crystal  symmetry  system  method  remark  result
CuZn15  P-6m2, No. 187  Ga(Zn) center (site 1 of 5), sublattice concentration 1/45  PBEsol  doubtful  density of states N(E) averaged over approximately EF ± 0.4 eV 0.194 states/eV per atom
Ga12Al4AsN13P2  P3m1, No. 156  intermediate pair configuration  PET-MAD-S 1.6 (machine-learned potential)  -  E_int of the pair (< 0 for attraction) -1.986 eV
Mn2CoAl  F-43m  Ag substituting for Mn (next to 4 Al and 4 Mn), 6.25% Ag  optB88-vdW  doubtful: the moment doesn't fit the electron count, so bands are partly filled on this k-mesh  total magnetization of the cell 53.85 μB; maximum local spin moment 3.172 μB
Au5Ag2In6Sb2  P1, No. 1  Pb(In) center (site 4 of 6), sublattice concentration 1/12  r2SCAN+SOC  -  density of states N(E) averaged over approximately EF ± 0.4 eV 0.316 states/eV per atom
HfMoCr4  F-43m, No. 216  -  r2SCAN  -  density of states N(E) averaged over approximately EF ± 0.4 eV 0.986 states/eV per atom
CdI2-type cobalt bromide  -  2D form, 4L  rVV10  -  maximum local spin moment 2.494 μB
MgCo2B2  I4/mmm, No. 139  Li(Mg) center, sublattice concentration 1/5  GAM  -  density of states N(E) averaged over approximately EF ± 0.4 eV 0.522 states/eV per atom
MgBeSe2  Cm, No. 8  -  HSE06  -  shortest interatomic distance d_min 2.225 Å
TaWSi  Pnma, No. 62  neutral V(W) center, 24-atom simulation cell, with respect to the elemental phases  PBEsol  -  formation energy 0.99 eV
HfW2TiO8  Imm2, No. 44  -  PBEsol+DMFT  -  largest long-lived d-shell local moment in the paramagnetic state 0.136 μB; maximum equal-time d-shell moment 1.230 μB
BaRh2B2  I4/mmm, No. 139  (101) surface plane, 3.7 Å thick film  rev-vdW-DF2  -  electron work function 4.20 eV
Rh7Co  Fm-3m, No. 225  neutral V(Co) center, supercell size: 32 atoms  r2SCAN  not the ground state  density of states N(E) averaged over approximately EF ± 0.4 eV 1.171 states/eV per atom; spin polarization near the Fermi level -8.06 %; maximum local spin moment 2.362 μB